Calculated properties

gaseous Se(OiPr)2, name: diisopropoxoselenium by ωB97X-D3(BJ) => Hirshfeld charge q(Se) 0.21 e, Hirshfeld charge on each isopropoxo ligand -0.11 e